Computed values

* octafluorocyclobutane adsorbed on a free monolayer of MoS2, coverage 0.72 per nm², intact: r2SCAN+rVV10 minimum nonbonded F(ads)···S(surf) distance 3.28 angstrom